DFT results

[PBE] lanthanum yttrium niobium oxide (LaYNb2O8) in No. 5, ε_[010] = -1.5%, uniaxial: E(ε) − E(0) = 1.320 meV atom⁻¹, uniaxial stress (tension positive) = -2.107 GPa
[PBE] In2AlAs2Sb in No. 44, ε_[001] = +2.4%, uniaxial: E(ε) − E(0) = 2.643 meV atom⁻¹, uniaxial stress (tension positive) = 1.194 GPa
[PBE] monoclinic NaOH in P21/m, -1% uniaxial strain along [100]: E(ε) − E(0) = 0.336 meV atom⁻¹, uniaxial stress (tension positive) = -0.751 GPa
[LDA] half-Heusler LuNiSb, biaxially strained by +3.6% in the (111) plane, cell otherwise fixed: E(ε) − E(0) = 36.35 meV atom⁻¹, avg. in-plane stress (+ = tension) = 8.394 GPa